## C in Fd-3m, Ge on C's site next to O on C's site, charge 0, Cs symmetry
PBEsol at r2SCAN's lattice results
average distance between the defect O atom and 2 neighboring C atoms: 1.408 Å